ordered Mg0.5Cd0.5S0.75Se0.25 in #65, neutral Cd vacancy, cell size N_atoms = 32 / HSE / calculated largest gap near EF 1.534 eV / calculated energy separation between the highest filled and lowest empty states 0.000 eV